Formula	Case	Theory	Remark	Result
substitutional C on an O site with added H near the amorphous Al$_2$O$_3$/amorphous InGaZn$_4$O$_7$ interface	0.3 Å into the amorphous Al2O3 from interface 1	DFT-r2SCAN	one site in one model; the passivant doesn't stay bonded at the defect; a nearby site is lower; a lower state of another sort isn't counted; includes a wider rearrangement of the stack; an unsure charge correction; the same calculation in HSE06 missed its lab check	transition level above valence band of amorphous InGaZn4O7 (+7/+3) 1.02 eV
nitrogen on the oxygen site near the interface of a-HfO$_2$ on a-InGaZn$_4$O$_7$	0.5 Å into the amorphous InGaZn4O7 from interface 1	DFT-HSE06	one site in one model; one charge is only metastable; the glass itself may hold the carrier; the defect moves or rebonds away from this site; its depth differs with its charge; this method missed its lab check	transition level above valence band of amorphous InGaZn4O7 (+3/+2) 2.58 eV